DFT results

Task: estimate the r2SCAN+rVV10 result for Cu12Sb3AsS16 (space group Amm2).
Answer: shear modulus 31 GPa and Young's modulus 82 GPa

Task: estimate the PBEsol result for ZnNiB2O5 (space group P-1).
Answer: shear modulus 47 GPa and Young's modulus 127 GPa

Task: estimate the r²SCAN result for zinc-blende BeTe.
Answer: shear modulus 43 GPa and Young's modulus 103 GPa

Task: estimate the r²SCAN result for HoPaO4 (space group P42/mmc).
Answer: shear modulus 93 GPa and Young's modulus 245 GPa

Q: What does r²SCAN give for Hf2Ti2Nb2CdB10O2 (space group P-6m2)?
A: The shear modulus is 100 GPa and the Young's modulus is 249 GPa.

Q: What does r²SCAN give for ZnBeSiO4 (space group I-4)?
A: The shear modulus is 72 GPa and the Young's modulus is 183 GPa.

Q: What does r2SCAN+rVV10 give for ZnI2 (space group I41/acd)?
A: The shear modulus is 8 GPa and the Young's modulus is 20 GPa.

Q: What does r²SCAN give for MnNi3Sn2 (space group P-3m1)?
A: The shear modulus is 48 GPa and the Young's modulus is 128 GPa.

Q: What does r²SCAN give for Ac3AlO6 (space group P21/c)?
A: The shear modulus is 36 GPa and the Young's modulus is 100 GPa.

Task: estimate the r²SCAN result for HfCoRu2Al2 (space group P-3m1).
Answer: shear modulus 100 GPa and Young's modulus 257 GPa

Task: estimate the r²SCAN result for Ti4Pb2C3 (space group R-3m).
Answer: shear modulus 52 GPa and Young's modulus 131 GPa

Task: estimate the r2SCAN+U result for ZnMo2O4 (space group Fd-3m).
Answer: shear modulus 42 GPa and Young's modulus 116 GPa

Q: What does r2SCAN+rVV10 give for RbGaSe3 (space group P21/c)?
A: The shear modulus is 6 GPa and the Young's modulus is 15 GPa.

Q: What does r2SCAN+rVV10 give for SnGeO3 (space group R-3)?
A: The shear modulus is 34 GPa and the Young's modulus is 83 GPa.

Task: estimate the r²SCAN result for Ca4IrO6 (space group R-3c).
Answer: shear modulus 47 GPa and Young's modulus 125 GPa

Q: What does r2SCAN+rVV10 give for Sc5Bi3 (space group P63/mcm)?
A: The shear modulus is 39 GPa and the Young's modulus is 99 GPa.

Task: estimate the r2SCAN+D3 result for NbAsO4 (space group P21/c).
Answer: shear modulus 41 GPa and Young's modulus 103 GPa

Task: estimate the r²SCAN result for NaTi9Ta4NS25 (space group P1).
Answer: shear modulus 18 GPa and Young's modulus 43 GPa

Task: estimate the r2SCAN+U result for Mn2GeO4 (space group Imma).
Answer: shear modulus 63 GPa and Young's modulus 166 GPa

Task: estimate the r²SCAN result for CdAlSbSe (space group R3m).
Answer: shear modulus 24 GPa and Young's modulus 62 GPa

Q: What does r²SCAN give for HfTaFeCoAs2 (space group Pmn21)?
A: The shear modulus is 100 GPa and the Young's modulus is 255 GPa.

Task: estimate the r²SCAN result for Li3Cd2SbO6 (space group C2/m).
Answer: shear modulus 39 GPa and Young's modulus 102 GPa

Q: What does r²SCAN give for Ir4Sb3Te5 (space group R3)?
A: The shear modulus is 81 GPa and the Young's modulus is 202 GPa.

Q: What does r2SCAN+rVV10 give for Th4Al3 (space group I-43d)?
A: The shear modulus is 25 GPa and the Young's modulus is 66 GPa.

Task: estimate the r²SCAN result for CaHgSe2 (space group Pnnm).
Answer: shear modulus 18 GPa and Young's modulus 45 GPa

Q: What does r²SCAN give for KAsF6 (space group R-3)?
A: The shear modulus is 11 GPa and the Young's modulus is 28 GPa.

Task: estimate the r²SCAN result for Co8Pt16BP3 (space group P4/mmm).
Answer: shear modulus 82 GPa and Young's modulus 218 GPa

Task: estimate the r²SCAN result for LuHf2Os6 (space group R-3m).
Answer: shear modulus 85 GPa and Young's modulus 232 GPa

Task: estimate the r²SCAN result for BaH2 (space group Fm-3m).
Answer: shear modulus 19 GPa and Young's modulus 46 GPa

Task: estimate the r²SCAN result for Mg2NCl (space group R-3m).
Answer: shear modulus 55 GPa and Young's modulus 136 GPa

Task: estimate the r²SCAN result for MgZn2Ge6As8 (space group P4332).
Answer: shear modulus 32 GPa and Young's modulus 80 GPa

Task: estimate the PBEsol result for Zr5Ge3O (space group P63/mcm).
Answer: shear modulus 96 GPa and Young's modulus 239 GPa